DFT results

Crystal; Case; Functional; Remark; Result
a-InZnO (In:Zn = 5:1); 60 In atoms, defect-free, quenched sample 5; r²SCAN; "such values missed their lab check, which had only other elements; a learned potential made the glass"; "all-site mean magnitude of C_Q (e²qQ/h) for ¹¹⁵In 203 MHz; mean indium-115 quadrupolar coupling magnitude C_Q for the 26 atoms with 5 oxygen nearest neighbours 214 MHz; mean indium-115 quadrupolar coupling magnitude C_Q for the 32 atoms with 6 oxygen nearest neighbours 187 MHz"
amorphous InGaZnO_x (In/Ga/Zn molar ratio 5/1/6); 30 In atoms, defect-free, quenched sample 7; r²SCAN; "such values missed their lab check, which had only other elements; a learned potential made the glass"; "all-site mean magnitude of C_Q (e²qQ/h) for ¹¹⁵In 192 MHz; mean indium-115 quadrupolar coupling magnitude C_Q for the 15 atoms with 5 oxygen nearest neighbours 210 MHz; mean indium-115 quadrupolar coupling magnitude C_Q for the 13 atoms with 6 oxygen nearest neighbours 170 MHz"